First-principles data

With GGA-PBEsol, we obtain for CdAl4P4Te [R3m] (+1% uniaxial strain along [11-20]) an energy relative to the unstrained cell of 0.693 meV/atom and a uniaxial stress, positive in tension of 0.979 GPa.
Calculations on Hf<sub>2</sub>Zr<sub>3</sub>In [P4/mmm, tetragonal] with PET-OMat-S (machine-learned potential) yield a shear modulus (Hill average) of 34.21 GPa, a Young's modulus (Hill average) of 90.39 GPa, an elastic constant C11 of 137.8 GPa, an elastic constant C12 of 44.91 GPa, an elastic constant C13 of 72.72 GPa and an elastic constant C33 of 102.0 GPa.
With r2SCAN meta-GGA, we obtain for ordered Ba<sub>0.25</sub>Sr<sub>0.25</sub>Ca<sub>0.5</sub>AuZn [C2/m, monoclinic] a calculated band gap of 0.00 eV.
Calculations on CaLaAgTe3 [P21/m] with DFT-LDA yield a calculated band gap of 0.39 eV.
With PET-OMat-S (machine-learned potential), we obtain for SrCoSi<sub>6</sub> [P4/mmm, tetragonal] a lowest optical phonon at the zone centre (negative if imaginary) of 110.6 cm⁻¹.
With GGA-PBEsol, we obtain for ordered In<sub>0.5</sub>GaAl<sub>0.5</sub>NP [Pm, monoclinic] a calculated band gap of 0.00 eV.
With GGA-PBEsol, we obtain for V<sub>6</sub>RhNi [Pm-3, cubic] a Poisson's ratio (Hill average) of 0.297, a longitudinal speed of sound in a polycrystal of 6.951 km/s, a transverse speed of sound in a polycrystal of 3.736 km/s and an elastic Debye temperature of 532.3 K.
With HSE06 hybrid DFT, we obtain for MgCdHgZnO4 [Cm] (remark: doubtful: it includes the strain energy of another functional's geometry) an energy of formation of -1.32 eV/atom.
With r2SCAN meta-GGA, we obtain for ordered Cs<sub>0.2</sub>Rb<sub>0.8</sub>Cl [Immm, orthorhombic] a lowest optical phonon at the zone centre (negative if imaginary) of 34.30 cm⁻¹, a mean electronic relative permittivity of 2.262 and a long-wavelength refractive index (mean over directions) of 1.504.
With GGA-PBEsol, we obtain for FrAgCu<sub>2</sub>TeSe [C2/m, monoclinic] (2/2 SL) (remark: doubtful) a static permittivity of 7.8.
Calculations on TaAu [P4/nmm] (+2.4% uniaxial strain along [100], other dimensions held) with SCAN yield a density of states within about 0.2 eV of the Fermi level of 0.720 states/eV per atom and a mean Fermi velocity of 5.393 10⁵ m/s.
Calculations on Cs<sub>3</sub>Au<sub>2</sub>I [Immm, orthorhombic] (uniaxial [001] strain of -1%) with HSE06 hybrid DFT yield a calculated band gap of 3.25 eV.